Q: What does r2SCAN+rVV10 give for C12H8CdN10S2 in Aea2?
A: The exfoliation energy (E_exf) is 19.5 meV Å⁻², the exfoliation energy E_exf is 26 meV per atom, the ionization potential of the 2D sheet is 4.70 eV and the monolayer EA is 2.31 eV.

Task: estimate the r2SCAN+rVV10 result for monoclinic C20H12Ag2O4 in C2/c.
Answer: exfoliation energy (E_exf) 13.6 meV Å⁻², exfoliation energy E_exf 19 meV per atom, ionization potential of the 2D sheet 5.02 eV, monolayer EA 2.32 eV and layer thickness z_max − z_min from atomic coordinates 9.29 Å

Task: estimate the r2SCAN+rVV10 result for rhombohedral Ca2IBr3 in R-3m.
Answer: exfoliation energy (E_exf) 9.5 meV Å⁻², exfoliation energy E_exf 50 meV per atom, ionization potential of the 2D sheet 7.49 eV and monolayer EA 2.60 eV

Task: estimate the r2SCAN+rVV10 result for monoclinic TaTiSe4 in C2/m.
Answer: exfoliation energy (E_exf) 22.6 meV Å⁻², exfoliation energy E_exf 81 meV per atom, Fermi-level DOS of the isolated layer 0.37 per eV per atom, Φ_monolayer 5.07 eV and layer thickness z_max − z_min from atomic coordinates 3.18 Å

Q: What does r2SCAN+rVV10 give for monoclinic Ti2TeS3 in Pm?
A: The exfoliation energy (E_exf) is 19.2 meV Å⁻², the exfoliation energy E_exf is 67 meV per atom, the Fermi-level DOS of the isolated layer is 0.24 per eV per atom, the valence–conduction band overlap in the monolayer is 0.25 eV and the vacuum level shift ΔE_vac across the layer is 0.29 eV.

Q: What does r2SCAN+U+rVV10 give for monoclinic Mn2Br3F in C2/m?
A: The exfoliation energy (E_exf) is 8.7 meV Å⁻², the exfoliation energy E_exf is 33 meV per atom, the interlayer binding energy for an energetically more favourable stacking is 10.3 meV Å⁻² and the ionization potential of the 2D sheet is 6.79 eV.

Task: estimate the r2SCAN+rVV10 result for triclinic Zr2Te4O11Br2 in P-1.
Answer: exfoliation energy (E_exf) 32.7 meV Å⁻², exfoliation energy E_exf 69 meV per atom and exfoliation energy without layer relaxation 41.2 meV Å⁻²

Q: What does r2SCAN+rVV10 give for monoclinic B2TeO5 in C2/c?
A: The exfoliation energy (E_exf) is 16.2 meV Å⁻², the exfoliation energy E_exf is 46 meV per atom and the ionization potential of the 2D sheet is 7.72 eV.